Computed values

Task: estimate the r2SCAN with spin–orbit coupling result for Be17Zr2 (R-3m) (remark: The undoped crystal's own electrons and holes change the coefficient by 10 μV/K or more up to 10²¹ per cm³ at 300 K, up to 10²¹ at 600 K and up to 10²¹ at 900 K, and the second set's often at heavier doping and lower temperature too. Those values hang on the overlap, and on giving electrons and holes the same relaxation time).
Answer: undoped electrical conductivity over relaxation time along the a axis at 300 K 320 ×10¹⁸ per Ω m s, undoped electrical conductivity over relaxation time along the a axis at 600 K 320 ×10¹⁸ per Ω m s, undoped electrical conductivity over relaxation time along the a axis at 900 K 330 ×10¹⁸ per Ω m s, σ_cc/τ at zero doping and T = 300 K 340 ×10¹⁸ per Ω m s, σ_cc/τ at zero doping and T = 600 K 350 ×10¹⁸ per Ω m s and σ_cc/τ at zero doping and T = 900 K 350 ×10¹⁸ per Ω m s

Q: What does HSE06 with spin–orbit coupling give for ordered Hg0.5Zn0.5Te (Cm)?
A: The intrinsic σ/τ at 600 K is 0.0021 ×10¹⁸ per Ω m s and the intrinsic σ/τ at 900 K is 0.041 ×10¹⁸ per Ω m s.